formula, symmetry, system, method, remark, result
ZrCu2Zn, Fm-3m, "(110) surface, 8.7 Å film", GGA-PBEsol, -, density of states within about 0.2 eV of the Fermi level 0.448 states/eV per atom
Ru₂CoCu, P6̄m2, "(112̄0) face, 3.9 Å thin film", GGA-PBEsol, -, density of states within about 0.2 eV of the Fermi level 1.114 states/eV per atom; spin polarisation near the Fermi level -14.29 %; largest spin moment on one atom 1.727 μB
Heusler ZrCu₂In, -, "(110) face, 4.5 Å thin film", vdW-DF-cx, -, density of states within about 0.2 eV of the Fermi level 0.711 states/eV per atom
EuRh₂Ge₂, I4/mmm, -, r²SCAN, -, density of states within about 0.2 eV of the Fermi level 0.678 states/eV per atom; spin polarisation near the Fermi level 55.76 %; largest spin moment on one atom 6.822 μB
Hf₂WTiC₄, R3m, "(112̄0) face, 6.3 Å thin film", r²SCAN, -, density of states within about 0.2 eV of the Fermi level 0.350 states/eV per atom
PtAg₂Cu₃, Pmmm, "(110) face, 4.4 Å thin film", r2SCAN+SOC, doubtful, density of states within about 0.2 eV of the Fermi level 0.313 states/eV per atom
Ti₂In₅, P4/mbm, "(100) face, 5.0 Å thin film", r²SCAN, -, density of states within about 0.2 eV of the Fermi level 1.318 states/eV per atom
Ni5In3Sn2, Cmcm, "(010) surface, 12.7 Å film", r²SCAN, doubtful, density of states within about 0.2 eV of the Fermi level 0.498 states/eV per atom
Sc₄Au₃In, R3̄m, -, r²SCAN, -, density of states within about 0.2 eV of the Fermi level 0.666 states/eV per atom
TaPd₂Cu, I4/mmm, -, r2SCAN-L, -, density of states within about 0.2 eV of the Fermi level 0.526 states/eV per atom; mean Fermi velocity 2.661 10⁵ m/s
Ca₂AuGa, P4/mmm, "(110) face, 10.1 Å thin film", LDA, -, density of states within about 0.2 eV of the Fermi level 0.620 states/eV per atom
MgFe6Ge4, -, "(0001) film, about 13 Å thick (on the ordered crystal's own axes), with Sn for the outermost Ge", HSE, -, density of states within about 0.2 eV of the Fermi level 0.307 states/eV per atom; spin polarisation near the Fermi level 3.44 %; largest spin moment on one atom 2.956 μB